| Crystal | Space group | Case | Theory | Remark | Result |
|---|---|---|---|---|---|
| Mo3Te2S4 | P3m1, no. 156 | n-type conduction | r2SCAN+SOC | The undoped crystal's own electrons and holes change the coefficient by 10 μV/K or more up to 10²⁰ per cm³ at 300 K, up to 10²⁰ at 600 K and up to 10²¹ at 900 K, and the second set's often at heavier doping and lower temperature too. Those values, of which some even have their sign reversed, hang on the overlap, and on giving electrons and holes the same relaxation time. r2SCAN can close a real gap. HSE06 gives these bands no gap | S at carrier concentration 1e+18 cm⁻³ and T = 300 K 10 μV K⁻¹; S at carrier concentration 1e+19 cm⁻³ and T = 300 K 9 μV K⁻¹; S at carrier concentration 1e+20 cm⁻³ and T = 300 K -4 μV K⁻¹; S at carrier concentration 1e+21 cm⁻³ and T = 300 K -23 μV K⁻¹ |
| AlB2-type MgB2 | P6/mmm, no. 191 | hole carriers | r2SCAN+SOC | The undoped crystal's own electrons and holes change the coefficient by 10 μV/K or more up to 10²¹ per cm³ at 300 K, up to 10²¹ at 600 K and up to 10²¹ at 900 K, and the second set's often at heavier doping and lower temperature too. Those values hang on the overlap, and on giving electrons and holes the same relaxation time. r2SCAN can close a real gap. HSE06 gives these bands no gap | S at carrier concentration 1e+18 cm⁻³ and T = 300 K 3 μV K⁻¹; S at carrier concentration 1e+19 cm⁻³ and T = 300 K 3 μV K⁻¹; S at carrier concentration 1e+20 cm⁻³ and T = 300 K 3 μV K⁻¹; S at carrier concentration 1e+21 cm⁻³ and T = 300 K 2 μV K⁻¹ |
| MgPt3O6 | Cmmm | holes | HSE06+SOC | - | S at carrier concentration 1e+18 cm⁻³ and T = 300 K 681 μV K⁻¹; S at carrier concentration 1e+19 cm⁻³ and T = 300 K 482 μV K⁻¹; S at carrier concentration 1e+20 cm⁻³ and T = 300 K 282 μV K⁻¹; S at carrier concentration 1e+21 cm⁻³ and T = 300 K 67 μV K⁻¹ |
| YPS | Pnma | electrons | r2SCAN+SOC | The undoped crystal's own electrons and holes change the coefficient by 10 μV/K or more up to 10¹⁸ per cm³ at 600 K and up to 10¹⁹ at 900 K, and the second set's often at heavier doping and lower temperature too. Those values hang on the gap, and on giving electrons and holes the same relaxation time. r2SCAN usually makes a gap too narrow. HSE06 gives these bands a gap of 0.89 eV | S at carrier concentration 1e+18 cm⁻³ and T = 300 K -474 μV K⁻¹; S at carrier concentration 1e+19 cm⁻³ and T = 300 K -276 μV K⁻¹; S at carrier concentration 1e+20 cm⁻³ and T = 300 K -91 μV K⁻¹; S at carrier concentration 1e+21 cm⁻³ and T = 300 K -19 μV K⁻¹ |
| MgZnO2 | R-3m, no. 166 | hole carriers | r2SCAN+SOC | - | S at carrier concentration 1e+18 cm⁻³ and T = 300 K 712 μV K⁻¹; S at carrier concentration 1e+19 cm⁻³ and T = 300 K 515 μV K⁻¹; S at carrier concentration 1e+20 cm⁻³ and T = 300 K 324 μV K⁻¹; S at carrier concentration 1e+21 cm⁻³ and T = 300 K 185 μV K⁻¹ |
| Na8CeSi6O18 | R-3m, no. 166 | hole carriers | r2SCAN+SOC | The holes are so heavy that they may hop rather than move in bands, which the calculation assumes | S at carrier concentration 1e+18 cm⁻³ and T = 300 K 751 μV K⁻¹; S at carrier concentration 1e+19 cm⁻³ and T = 300 K 552 μV K⁻¹; S at carrier concentration 1e+20 cm⁻³ and T = 300 K 354 μV K⁻¹; S at carrier concentration 1e+21 cm⁻³ and T = 300 K 159 μV K⁻¹ |
| InSbTe3 | R3m, no. 160 | n-type conduction | HSE06+SOC | - | S at carrier concentration 1e+18 cm⁻³ and T = 300 K -215 μV K⁻¹; S at carrier concentration 1e+19 cm⁻³ and T = 300 K -267 μV K⁻¹; S at carrier concentration 1e+20 cm⁻³ and T = 300 K -122 μV K⁻¹; S at carrier concentration 1e+21 cm⁻³ and T = 300 K -40 μV K⁻¹ |
| CaZrGeO5 | P-1 | electrons | HSE06+SOC | - | S at carrier concentration 1e+18 cm⁻³ and T = 300 K -414 μV K⁻¹; S at carrier concentration 1e+19 cm⁻³ and T = 300 K -222 μV K⁻¹; S at carrier concentration 1e+20 cm⁻³ and T = 300 K -74 μV K⁻¹ |